Calculated properties

crystal  symmetry  system  functional  remark  specific surface energy [J m⁻²]
triclinic Ti$_{2}$Ta$_{4}$Nb$_{5}$ intermetallic  P$\bar{1}$  (0 2 3) facet  DFT-r2SCAN  -  2.28
Pb3(AsO4)2  R-3m  (10-11) surface  DFT-r2SCAN  perhaps lowered by a distortion  0.30
tetragonal yttrium silicide (YSi$_{3}$)  I4/mmm  (3 0 1) facet  DFT-r2SCAN  -  0.95
hexagonal ruthenium oxide (RuO$_{3}$)  P6$_{3}$22  (10$\bar{1}$0) facet  DFT-r2SCAN  -  0.57
rhombohedral Ge1 Mg1 O3(11$\bar{2}$6) slab  R3c  -  DFT-r2SCAN  -  1.44
triclinic lithium copper nickel oxide (Li$_{5}$Cu$_{2}$Ni$_{3}$O$_{10}$)  P$\bar{1}$  (1 1 1) facet  DFT-r2SCAN  -  0.87
Au3AsS4  I-42m  (110) surface  DFT-r2SCAN  perhaps lowered by a distortion  0.05
monoclinic barium gold oxide (BaAuO$_{2}$)  C2/m  (1 1 0) facet  DFT-r2SCAN  may be polar  1.02
triclinic Ag15 Ga16 Rb1 S8 Se24(1 1 0) slab  P1  -  DFT-r2SCAN  -  0.36
cubic SmCu4Ag (331) surface  F-43m, no. 216  -  DFT-r2SCAN  -  1.55
orthorhombic Sr$_{2}$Sn intermetallic  Pnma  (1 1 2) facet  DFT-r2SCAN  -  0.63
La2Bi  I4/mmm  (110) surface  DFT-r2SCAN  -  0.77
orthorhombic strontium beryllium phosphide (Sr$_{2}$BeP$_{2}$)  Cmc2$_{1}$  (0 2 1) facet  DFT-r2SCAN  -  0.81
rhombohedral Y$_{2}$ReAl$_{3}$ intermetallic  R$\bar{3}$m  (11$\bar{2}$3) facet  r2SCAN+rVV10  -  1.69
YGe3  Cmcm  (041) surface  DFT-r2SCAN  -  0.92
monoclinic ordered CdSnSb$_{1.5}$As$_{0.5}$(3 1 $\bar{1}$) slab  C2  -  DFT-r2SCAN  -  0.43